| compound | space group | method | ΔHf [eV/atom] |
|---|---|---|---|
| Ga1 In2 La3 Pt3 | Amm2 | PET-MAD-S 1.6 (machine-learned potential) | -1.11 |
| GaAl2P2As | P3m1 | PBEsol | -0.46 |